Pb4S5Sn (I4/mmm, no. 139); HSE06; theoretical direct band gap: 0.373 eV